Calculated properties

We ran optB86b-vdW on r²SCAN geometries on tin impurity atoms dissolved in CuAl₂ (I4/mcm) (rich limits set by the pure elements or spontaneous vacancies, ignoring other compounds) (remark: the same calculation in r2SCAN missed its lab check; this route is in doubt) and found that its Cu-rich equilibrium activation enthalpy of diffusion via V_Al, with its most stable site as the zero of energy is 1.63 eV and its equilibrium Ea for Al-vacancy-assisted diffusion from the ground-state site, Al-rich is 1.86 eV.